Computed values

formula, system, method, remark, manganese-55 hyperfine tensor eigenvalue closest to zero [MHz], principal value of A(⁵⁵Mn) with the second-largest magnitude [MHz], largest-magnitude principal value of the ⁵⁵Mn hyperfine tensor [MHz], core-polarization contribution to the ⁵⁵Mn isotropic hyperfine constant [MHz]
Ge-I, "interstitial manganese (Mn_i), at the measured lattice, charge +1, spin 2, about C3v symmetry, nucleus: Mn with 10 Ge at 2.46 to 2.89 Å, part of the defect and with the most spin", HSE06, "transition-metal guests' couplings missed their lab check; the orbital term is left out, and may be large", -94.0, -94.0, -140, -238